compound, space group, theory, result
CuIrF6, C2/c, r²SCAN shifted to the HSE06 gap, principal refractive index at 589 nm (axis inclined 34° to c) 2.60; refractive index nb at 589 nm 2.85; refractive index at 589 nm in a direction 38° from the a axis 3.10
CsTl2VBr8, P2/m, r²SCAN+rVV10, cell volume per atom 32.6 Å^3/atom
ScPd9In2, P4/mmm, r²SCAN, Pd–Pd nearest-neighbor distance 2.81 Å; minimum Sc–Pd interatomic distance 2.81 Å; minimum Pd–In interatomic distance 2.82 Å
Y3RhGa3, C2/m, r²SCAN, "intraband plasma frequency 2.32 eV; vF,rms 3.16 ×10⁵ m/s; bulk resistivity × electron mean free path 31.0 ×10⁻¹⁶ Ω m²; lowest free-carrier plasma energy 1.49 eV; largest principal plasma frequency 3.06 eV; best-axis ρλ 18.5 ×10⁻¹⁶ Ω m²"
C15H10Cl4N2O5, P-1, r²SCAN+rVV10, minimum C–Cl interatomic distance 1.71 Å
Y2PdGa10, I4/mmm, r²SCAN, Y 4d PDOS per atom integrated over occupied states 2.0; mean energy of the filled yttrium 4d states measured from the Fermi level -2.89 eV; Pd 4d PDOS per atom integrated over occupied states 9.2; mean energy of the filled palladium 4d states measured from the Fermi level -4.39 eV; Ga 4s PDOS per atom integrated over occupied states 1.0; mean energy of the filled gallium 4s states measured from the Fermi level -7.19 eV
BaAuAl, P213, r²SCAN, G-modulus 19.6 GPa; E 52.2 GPa; Poisson's coefficient ν 0.33; crystallographic density Dx 6.98 g/cm^3; bulk modulus 50.6 GPa; elastic anisotropy index Aᵁ 0.14
FrNi(CO3)2, R-3, r²SCAN+U, N(EF) with SOC 0.20 per eV per atom
Li2NiO2, Immm, r²SCAN+U, elastic constant C11 341 GPa; elastic constant C12 35.0 GPa; elastic constant C13 71.2 GPa; elastic constant C22 153 GPa; elastic constant C23 63.1 GPa; elastic constant C33 197 GPa
CaScHf2N4, Imma, r²SCAN, unscreened free-carrier plasma energy ħω_p 4.87 eV; smallest principal value of unscreened ħω_p 4.67 eV; first (lowest) plasmon energy 1.82 eV; width Δ(ħω) of the transparency band above the plasmon 0.94 eV; solar absorptance αs (opaque) 51 %; luminous transmittance of a 10 nm thick film 93 %
SmNi2Si2, I4/mmm, r²SCAN, reflectivity (450 nm) 38 %; reflectivity (550 nm) 34 %; reflectivity (633 nm) 47 %; reflectivity (650 nm) 48 %
Ag2(SO4)F, C2, r²SCAN+rVV10, elastic constant C11 124 GPa; elastic constant C12 46.5 GPa; elastic constant C13 64.5 GPa; elastic constant C22 105 GPa; elastic constant C23 54.9 GPa; elastic constant C33 86.6 GPa
ZnIrNbO6, P42nm, r²SCAN shifted to the HSE06 gap, ordinary index no at 589 nm (E ⊥ c) 3.59; index of refraction along c at a wavelength of 589 nm 3.30
Fr3P2Cl9, P-3m1, r²SCAN+rVV10, main component Vzz of the EFG tensor at P -3.59 ×10²¹ V/m²; P quadrupolar asymmetry parameter ηQ 0.00
ScPd2Pt5, I4/mmm, r²SCAN, formation enthalpy -0.58 eV per atom
CuZnBr3, C2/m, r²SCAN+rVV10, energy above the convex hull 63 meV atom⁻¹; cohesive energy of the solid 2.74 eV per atom; crystallographic density Dx 4.64 g/cm^3